{"formula": "cubic Laves phase BiAu₂", "case": "at 0.5 GPa", "xc": "DFT (PBE)", "lowest optical phonon at the zone centre (negative if imaginary) [cm⁻¹]": 15.69}